* bare Cu(111), C atom (in CH3Cl2Si; bonded to 3 H and Si) of reacted SiMeCl3 (split into CH3Cl2Si (on Cu) and Cl (on Cu)), coverage 1.14 per nm²: PBEsol ΔSCF on r²SCAN+rVV10 geometries (remark: not checked against measurements; other products may be lower) core-level C 1s binding-energy shift (relative to C bonded to 3 H and Si in gaseous SiMeCl3, after adding the adsorbate-free surface's work function) -2.16 eV
* clean W(110), C atom (in C5MoO5; bonded to O and Mo; one of 3 alike) of reacted Mo(CO)6 (split into C5MoO5 (on W) and CO (on W)), areal coverage of 0.88 per square nanometer: RPBE ΔSCF on r²SCAN+rVV10 geometries (remark: not checked against measurements; other products may be lower) C 1s core-level shift (work function of the adsorbate-free surface added) with respect to C bound to O and Mo in gaseous molybdenum hexacarbonyl -2.66 eV
* bare, unpassivated (110) RuAl, C atom (bonded to 3 H and N) of intact adsorbed HNEtMe, areal coverage of 1.00 per square nanometer: RPBE ΔSCF on r²SCAN+rVV10 geometries (remark: not checked against measurements) core-level C 1s binding-energy shift (relative to C bonded to 3 H and N in gaseous HNEtMe, after adding the adsorbate-free surface's work function) -0.92 eV
* bare NiSi(010), in the setting Pnma, whose b is the shortest axis, C atom (bonded to 2 H, C and Al, and to Ni of the surface) of intact adsorbed AlEt3, coverage 0.89 per nm²: r²SCAN ΔSCF on r²SCAN+rVV10 geometries (remark: not checked against measurements; the thin slab distorts; the surface is metastable, as it has a lower form; at best metastable, as a reacted form is lower) core-level C 1s binding-energy shift (relative to C bonded to 2 H, C and Al in gaseous AlEt3, after adding the adsorbate-free surface's work function) -0.97 eV, initial-state part of the C 1s shift (relative to C bonded to 2 H, C and Al in gaseous AlEt3, after adding the adsorbate-free surface's work function) 1.55 eV, final-state (screening) part of the C 1s shift (relative to C bonded to 2 H, C and Al in gaseous AlEt3, after adding the adsorbate-free surface's work function) -2.52 eV
* clean Ir(111), C atom (bonded to O and Mo, and to Ir of the surface; one of 3 alike) of intact adsorbed Mo(CO)6, areal coverage of 0.98 per square nanometer: r²SCAN ΔSCF on r²SCAN+rVV10 geometries (remark: not checked against measurements; at best metastable, as a reacted form is lower) C 1s core-level shift (work function of the adsorbate-free surface added) with respect to C bound to O and Mo in gaseous molybdenum hexacarbonyl -1.94 eV, initial-state part of the C 1s shift (relative to C bonded to O and Mo in gaseous hexacarbonylmolybdenum, after adding the adsorbate-free surface's work function) 0.70 eV, final-state (screening) part of the C 1s shift (relative to C bonded to O and Mo in gaseous hexacarbonylmolybdenum, after adding the adsorbate-free surface's work function) -2.64 eV
* bare, unpassivated (10-10) AlN, C atom (bonded to 2 C and O) of intact adsorbed acetylacetone (enol), areal coverage of 1.08 per square nanometer: HSE06 ΔSCF on r²SCAN+rVV10 geometries (remark: not checked against measurements; at best metastable, as a reacted form is lower) C 1s core-level shift relative to C bonded to O and 2 C in gas-phase Hacac (heavy-atom neighbors at 1.25, 1.43 and 1.50 Å) -2.01 eV
* (101) face of alpha-cristobalite SiO2 carrying 4.9 hydroxyls per square nanometre as single silanols, C atom (in a molecule with no bond to the surface; bonded to H and 2 C) of intact adsorbed 2,2,6,6-tetramethyl-3,5-heptanedione (enol), areal coverage of 0.61 per square nanometer: HSE06 ΔSCF on r²SCAN+rVV10 geometries (remark: not checked against measurements) core-level C 1s binding-energy shift (relative to C bonded to H and 2 C in gaseous Hthd) 0.48 eV
* SiO2 on the polar faces of 4H-SiC (model 4), C atom (bonded to 1 O at 1.40 Å and 3 C at 1.63 to 1.67 Å; bonded to the added O; 0.9 Å into the 4H-SiC from the interface at the Si face (0001) of 4H-SiC) at a C dangling bond (backed by three C, a C on a Si site of the top layer) with added OH (charge 0; 0.2 Å into the amorphous SiO2 from the interface at the Si face (0001) of 4H-SiC) in a stack: HSE06 ΔSCF (remark: atoms' shifts narrowly missed their lab check; one small model of the interface) defect-induced shift in the C 1s binding energy of the same atom 1.50 eV
* uncovered (111) face of CoSi2 with a terminal silicon–cobalt–silicon trilayer, C atom (bonded to 3 H and C; one of 2 alike) of intact adsorbed HNEt2, areal coverage of 0.91 per square nanometer: PBEsol ΔSCF on r²SCAN+rVV10 geometries (remark: not checked against measurements; the hole is probably overscreened in this small cell) core-level C 1s binding-energy shift (relative to C bonded to 3 H and C in gaseous HNEt2, after adding the adsorbate-free surface's work function) -0.06 eV
* clean (100) surface of silicon with p(2×2) ordering of buckled dimers, C atom (in C2H5; bonded to 2 H and C, and to Si of the surface) of reacted GaEt3 (split into C4H10Ga (on Si) and C2H5 (on Si)), areal coverage of 0.85 per square nanometer: PBEsol ΔSCF on r²SCAN+rVV10 geometries (remark: not checked against measurements; other products may be lower) core-level C 1s binding-energy shift (relative to C bonded to 2 H, C and Ga in gaseous GaEt3) -0.39 eV
* hydroxylated α-Al2O3(0001), with 15.3 bridging OH per nm², C atom (in a molecule with no bond to the surface; bonded to 3 H and O) of intact adsorbed MeOH, coverage 0.73 per nm²: HSE06 ΔSCF on r²SCAN+rVV10 geometries (remark: not checked against measurements) shift in carbon 1s binding energy from that of C bonded to 3 H and O in methanol vapor -1.44 eV
* ordered Hf0.5Zr0.5O2 (Pc), C on the O site next to C on the O site, polar orthorhombic phase, Hf and Zr in alternate (001) planes, charge +2, on the O site with 2 Hf at 2.04 to 2.13 Å and 1 Zr at 2.17 Å and the O site with 2 Hf at 2.04 to 2.14 Å and 1 Zr at 2.17 Å, atom: C with 1 C at 1.25 Å, 2 Hf at 2.29 to 2.45 Å and 1 Zr at 2.42 Å, part of the defect: r²SCAN ΔSCF (remark: such values missed their lab check) C 1s core-level binding energy shift relative to substitutional C on the O site in charge state -2 4.17 eV, initial-state C 1s binding-energy shift with respect to the C_O defect with charge -2 3.48 eV, core-hole screening contribution to the C 1s binding-energy shift with respect to substitutional C_O with charge -2 0.69 eV
* clean Ru(0001), C atom (bonded to H and 2 O) of intact adsorbed HCOOH, areal coverage of 0.99 per square nanometer: PBEsol ΔSCF on r²SCAN+rVV10 geometries (remark: not checked against measurements; at best metastable, as a reacted form is lower) C 1s XPS chemical shift with respect to C bound to H and 2 O in gas-phase HCOOH, aligned to the vacuum level by adding the adsorbate-free surface's work function -3.13 eV
* amorphous HfO2 with a surface OH density of 6.7 nm⁻², C atom (bonded to H and 2 C; one of 3 alike) of intact adsorbed pyridine, areal coverage of 0.84 per square nanometer: PBEsol ΔSCF on r²SCAN+rVV10 geometries (remark: not checked against measurements; one small patch, and a learned potential made the glass) core-level C 1s binding-energy shift (relative to C bonded to H and 2 C in gaseous pyridine, 1.39 and 1.39 Å from its heavy neighbours) -0.84 eV
* clean Al(111), C atom (in CO; bonded to O, and to Al of the surface) of the adsorbed product of the step Mo(CO)6 → Mo(CO)5* + CO*, areal coverage of 0.91 per square nanometer: RPBE ΔSCF on r²SCAN+rVV10 geometries (remark: not checked against measurements; the product may have lower forms) C 1s core-level shift (work function of the adsorbate-free surface added) with respect to C bound to O and Mo in gaseous molybdenum hexacarbonyl -3.46 eV
* clean (100) surface of germanium with p(2×2) ordering of buckled dimers, C atom (in C2H6N; bonded to 3 H and N; one of 2 alike) of the adsorbed product of the step Hf(NMe2)4 → Hf(NMe2)3* + NMe2*, areal coverage of 0.78 per square nanometer: r²SCAN ΔSCF on r²SCAN+rVV10 geometries (remark: not checked against measurements; the product may have lower forms) C 1s core-electron binding energy shift (ΔCEBE) relative to C coordinated by 3 H and one N in the free TDMAH molecule -0.96 eV, initial-state term of ΔEB(C 1s), referenced to C coordinated to 3 H and N in the free Hf(NMe₂)₄ molecule 0.74 eV, C 1s binding-energy shift due to final-state effects, relative to carbon bonded to 3 H and N in gaseous tetrakis(dimethylamido)hafnium -1.70 eV
* Mo(110) with half a monolayer of O adsorbed at three-fold hollows in a (2×1) pattern, C atom (bonded to 3 H and N; C-N 1.45 Å) of intact adsorbed HfCp(NMe2)3, areal coverage of 0.89 per square nanometer: PBEsol ΔSCF on r²SCAN+rVV10 geometries (remark: not checked against measurements; at best metastable, as a reacted form is lower; the hole is probably overscreened in this small cell) C 1s binding energy shift with respect to C bound to 3 H and one N in gaseous CpHf(NMe2)3 after addition of the adsorbate-free surface's work function -0.34 eV
* bare, unpassivated (110) NiAl, C atom (bonded to 3 H, and to Al and 2 Ni of the surface) of intact adsorbed CH3, areal coverage of 1.08 per square nanometer: r²SCAN ΔSCF on r²SCAN+rVV10 geometries (remark: not checked against measurements) C 1s binding energy shift relative to C bonded to 4 H in gas-phase CH4, with the work function of the adsorbate-free surface added -1.97 eV, C 1s binding-energy shift excluding final-state relaxation, with the pre-adsorption surface work function added (reference: C bonded to 4 H in gas-phase CH4) 2.07 eV, screening contribution to the C 1s binding energy shift with respect to C bound to 4 H in gaseous CH4, with the work function of the adsorbate-free surface added -4.04 eV
* cubic diamond (C), interstitial H atom next to the C self-interstitial, charge -1, atom: C with 1 H at 1.01 Å and 3 C at 1.31 to 1.44 Å, part of the defect: r²SCAN ΔSCF (remark: such values missed their lab check; it made C-H's shift too negative) C 1s binding energy shift with respect to the pristine bulk -3.86 eV
* beta-N4Si3 (P6_3/m), P on the Si site next to C on the Si site, charge -3, atom: C with 2 N at 1.50 to 1.53 Å, 1 P at 1.79 Å and 1 Si at 1.90 Å, part of the defect: PBEsol ΔSCF on r²SCAN geometries (remark: such values missed their lab check) C 1s core-level binding energy shift relative to substitutional C on the Si site in charge state 0 -5.93 eV
* metal-insulator-metal stack (monoclinic HfO2(001), Ti3AlC(001) electrodes), C atom (bonded to 6 Ti at 2.04 to 2.16 Å; 4.0 Å from the defect's centre; 2.0 Å into the electrode from the electrode's outer plane) at a C vacancy (2.0 Å into the electrode from the electrode's outer plane) in a stack: LAK ΔSCF on r²SCAN geometries (remark: atoms' shifts narrowly missed their lab check; one small model of the interface; the stack's own moments are left out) defect-induced shift in the C 1s binding energy of the same atom 0.04 eV
* clean Ta(110), C atom (in C2H5S; bonded to 3 H and C) of reacted EtSH (split into C2H5S (on Ta) and H (on Ta)), areal coverage of 0.81 per square nanometer: r²SCAN ΔSCF on r²SCAN+rVV10 geometries (remark: not checked against measurements; other products may be lower) core-level C 1s binding-energy shift (relative to C bonded to 3 H and C in gaseous EtSH, after adding the adsorbate-free surface's work function) -0.88 eV, initial-state part of the C 1s shift (relative to C bonded to 3 H and C in gaseous EtSH, after adding the adsorbate-free surface's work function) 1.06 eV, final-state (screening) part of the C 1s shift (relative to C bonded to 3 H and C in gaseous EtSH, after adding the adsorbate-free surface's work function) -1.94 eV
* TiN(111) with a mixed O/OH termination (O:OH = 2:1) filling all sites of the next N layer, C atom (in C5H9N2, which has no bond to the surface; bonded to H, C and N; one of 2 alike) of reacted 1,3-dimethylimidazol-2-ylidene (turned into C5H9N2 (with H from the slab, with no bond to the surface)), areal coverage of 1.08 per square nanometer: PBEsol ΔSCF on r²SCAN+rVV10 geometries (remark: not checked against measurements; an idealized termination; other products may be lower; the hole is probably overscreened in this small cell; a charge-transfer final state, so the main line may lie higher) core-level C 1s binding-energy shift (relative to C bonded to H, C and N in gaseous IMe, after adding the adsorbate-free surface's work function) -0.84 eV
* 4H-SiC (P63mc), P on Si's site next to a vacancy of C, 4H polytype, charge +1, on the C site with 4 Si at 1.88 to 1.90 Å and the Si site with 4 C at 1.89 to 1.90 Å, atom: C with 1 P at 1.86 Å and 3 Si at 1.88 to 1.90 Å, 1.9 Å from the defect: HSE06 ΔSCF on r²SCAN geometries (remark: such values missed their lab check) C 1s XPS chemical shift vs. the equivalent site in the defect-free crystal 0.73 eV, C 1s core-level shift with respect to the site-averaged pristine bulk value 0.76 eV
* clean Rh(111), C atom (in CH; bonded to H, and to 3 Rh of the surface) of reacted CH2 (split into CH (on Rh) and H (on Rh)), areal coverage of 1.01 per square nanometer: RPBE ΔSCF on r²SCAN+rVV10 geometries (remark: not checked against measurements; other products may be lower) C 1s binding energy shift relative to C bonded to 4 H in gas-phase CH4, with the work function of the adsorbate-free surface added -2.41 eV
* clean Co(0001), C atom (bonded to 3 H and Si; one of 3 alike) of intact adsorbed SiMe3Cl, areal coverage of 1.19 per square nanometer: PBEsol ΔSCF on r²SCAN+rVV10 geometries (remark: not checked against measurements; at best metastable, as a reacted form is lower; the hole is probably overscreened in this small cell) C 1s core-level shift relative to C bonded to 3 H and Si in gas-phase SiMe3Cl (adsorbate-free surface's work function added) -0.79 eV
* bare amorphous InGaZnO4, C atom (in C6H15InN; bonded to 2 H and 2 C) of reacted (3-dimethylaminopropyl)dimethylindium (split into C6H15InN (on O) and CH3 (on In)), coverage 0.86 per nm²: r²SCAN ΔSCF on r²SCAN+rVV10 geometries (remark: not checked against measurements; one small patch, and a learned potential made the glass; other products may be lower) core-level C 1s binding-energy shift (relative to C bonded to 2 H and 2 C in gaseous InMe2(dmp)) 0.46 eV, initial-state part of the C 1s shift (relative to C bonded to 2 H and 2 C in gaseous InMe2(dmp)) 1.31 eV, final-state (screening) part of the C 1s shift (relative to C bonded to 2 H and 2 C in gaseous InMe2(dmp)) -0.85 eV
* bare Si0.5Ge0.5(100), with buckled dimers (p(2×2)), C atom (bonded to H and 2 C) of intact adsorbed hexafluoroacetylacetone (enol), coverage 0.82 per nm²: HSE06 ΔSCF on r²SCAN+rVV10 geometries (remark: not checked against measurements; one random arrangement of the alloy; less sure, as electrons probably drifted into a level that the hole pulls down) C 1s core-level shift relative to C bonded to H and 2 C in gas-phase Hhfac -2.22 eV
* clean m-ZrO2(-111), C atom (in C5HF6O2; bonded to H and 2 C) of reacted hexafluoroacetylacetone (enol) (split into C5HF6O2 (on Zr) and H (on O)), areal coverage of 0.75 per square nanometer: PBEsol ΔSCF on r²SCAN+rVV10 geometries (remark: not checked against measurements; other products may be lower) C 1s core-level shift relative to C bonded to H and 2 C in gas-phase Hhfac -1.50 eV